## monoclinic Bi₂MnO₆Sc [C2/c]
r²SCAN results
formation energy from the elements: -2.10 eV/atom

## Pt3P2S8 [P-3m1]
HSE results
calculated direct gap E_g^dir: 3.23 eV
calculated E_g (with SOC): 2.95 eV

## tetragonal GeLaZn₃ [I4mm], (112) face
r²SCAN results
surface energy γ: 1.10 J m⁻²

## monoclinic Mg₂Na₃S₆Sb [C2/m]
HSE results
net spin moment: 0.00 μ_B/atom

## As2S3 [P-1], (01-1) surface
r²SCAN+rVV10 results
ionization potential (semilocal DFT): 6.05 eV
E_vac − E_CBM (semilocal DFT): 4.77 eV

## Nb5In2 [I4/mmm]
r²SCAN results
elastic shear modulus: 63 GPa
Young's modulus: 164 GPa

## triclinic La₁₁O₂₆V₄ [P1̄]
r²SCAN results
remark: the magnetic order is undecided
maximum local magnetic moment: 0.36 Bohr magnetons
spontaneous magnetization: 0.02 T
magnitude of the spin polarization at the Fermi level: 100 %
E(lowest non-FM order) − E(FM): 0.0 meV per magnetic atom

## Hf4TiN5 [R-3m]
r²SCAN results
crystallographic density D_x: 12.33 g/cm^3
formation energy ΔE_cp relative to the most competing phases: 44 meV atom⁻¹
cohesive energy: 7.29 eV/atom
total DOS at the Fermi energy: 0.33 per eV per atom

## monoclinic Ba₃O₉Ru₂Th [C2/c]
r²SCAN results
calculated bandgap energy: 0.36 eV

## Sc7Sb2Te2 [Imm2]
r²SCAN results
elongation of the Wulff shape: 1.03
flatness of the equilibrium crystal habit: 1.149
Wulff area ratio A_{hkl}/A_total for the dominant form: 23 %
average surface energy of the equilibrium crystal shape: 0.84 J m⁻²
nanoparticle formation energy (size 5 nm): -0.760 eV/atom
Wadell sphericity of the Wulff polyhedron: 0.95

## tetragonal AlInNa₂S₄ [I4̄]
r²SCAN+rVV10 results
mean atomic volume: 23.8 Å3/atom

## rhombohedral HgOTl₂ [R3m]
vdW-DF-cx results
formation energy from the elements: -0.44 eV/atom

## InSiS3 [P-31m]
HSE results
calculated direct gap E_g^dir: 2.92 eV

## hexagonal iron germanium telluride (Fe₃GeTe₂) [P6₃/mmc]
r²SCAN+rVV10 results
formation energy from the elements: -0.07 eV/atom

## Ag2BeSnS4 [I-42m]
DD-r²SCANH with spin-orbit coupling results
offset of the lowest direct gap above the band gap computed with DD-r²SCANH: 0.00 eV

## trigonal CoIn₂₄O₇₂Si₂₃ [P312]
HSE results
calculated bandgap energy: 2.41 eV

## monoclinic La₂O₉SiTi₂ [P2₁/c]
HSE results
calculated bandgap energy: 5.07 eV

## cubic CaO₄Y₂ [Fd3̄m], (100) face
band alignment (HSE06, as a correction to r²SCAN) results
ΔE_c relative to GaN (HSE06): 3.03 eV
HSE06 valence band offset (hole barrier) from GaN: -0.42 eV
lower of the electron and hole barriers from GaN (HSE06, most stable facet): -0.42 eV

## PbMg18Hg17S36 [C2]
r²SCAN results
B_0: 58 GPa

## CSiTi₂ MAX phase, (202̄1) face
r²SCAN results
surface energy γ: 2.12 J m⁻²

## orthorhombic Ge₂MgNi₂ [Cmcm], (001) face
RPBE results
E_ad of C using RPBE: 2.786 eV
adsorption energy of CH₃ calculated with the RPBE functional: 0.55 eV
RPBE adsorption energy difference ΔE_C − ΔE_CH₃: 2.23 eV

## In2SnBr6 [R3], (11-20) surface
HSE06, as a correction to r²SCAN+rVV10 results
HSE06 depth of the valence band maximum below the vacuum level: 6.85 eV
electron affinity χ of the lowest-energy surface calculated with HSE06: 3.90 eV

## L10 PtZn
r²SCAN results
formation energy from the elements: -0.63 eV/atom

## orthorhombic Fe₄Ge₂Lu [Pnnm], (130) face
r²SCAN results
surface energy γ: 1.76 J m⁻²

## triclinic IrO₉P₃ [P1̄], (010) face
r²SCAN results
remark: may be polar
surface energy γ: 1.03 J m⁻²

## Li2Sc3Pt3 [P63/mcm]
r²SCAN results
formation energy from the elements: -0.97 eV/atom

## La3InTe6 [Cmc21]
r²SCAN results
elastic shear modulus: 17 GPa
Young's modulus: 44 GPa

## La2GaTe [R-3m], neutral Te vacancy, Te-rich
r²SCAN+rVV10 results
formation energy: 4.47 eV

## tetragonal Cd₂P₄SiSn [I4̄], pair: Si Sn
a learned potential, in random cells that it relaxed and DFT didn't results
MLIP ordering energy (MLIP-relaxed cells, no DFT relaxation): 8 meV atom⁻¹

## 2H-carborundum, nonmagnetic calculation
r²SCAN results
formation energy from the elements: -0.29 eV/atom
measured: SiC (phase not stated): formation enthalpy = -0.338 eV/atom (298 K)

## HgIn4As4Se [R3m]
HSE06+D3 results
calculated bandgap energy: 0.44 eV

## monoclinic lanthanum orthophosphate (LaPO₄) [P2₁/c]
r²SCAN+U, at the excited state's structure results
Ce³⁺ 5d level depth below the CBM: 1.51 eV